{"compound": "TiV2O7", "space_group": "Pa-3, no. 205", "system": "gap: G0W0, wavelength: 248, period: 100, width: 30, height: 150", "method": "Meep, on r2SCAN with the gap of G₀W₀@r2SCAN", "extinction ratio of the wire-grid polariser at a wavelength of 248 nm [dB]": 33.1, "optical transmission through the wire-grid polarizer (WGP) at 248 nm [%]": 45}
{"compound": "Cu5(SeO3)4Cl2", "space_group": "P2_1/c, no. 14", "method": "Meep, on r2SCAN+U with the gap of HSE06", "extinction ratio of the wire-grid polariser at a wavelength of 248 nm [dB]": 6.8, "optical transmission through the wire-grid polarizer (WGP) at 248 nm [%]": 70}
{"compound": "Ni2Zn3Si", "space_group": "Fd-3m", "method": "Meep, on r2SCAN", "extinction ratio of the wire-grid polariser at a wavelength of 248 nm [dB]": 26.9, "optical transmission through the wire-grid polarizer (WGP) at 248 nm [%]": 49}
{"compound": "Ta2Os5SiB2", "space_group": "P4/mbm, no. 127", "system": "gap: HSE06, wavelength: 248, period: 100, width: 30, height: 150", "method": "an index that was given by hand", "remark": "with an index that was given by hand", "extinction ratio of the wire-grid polariser at a wavelength of 248 nm [dB]": 33.3, "optical transmission through the wire-grid polarizer (WGP) at 248 nm [%]": 49, "thin-film refractive index (n) at λ = 248 nm": 2.38, "imaginary refractive index k of the film at 248 nm": 2.94}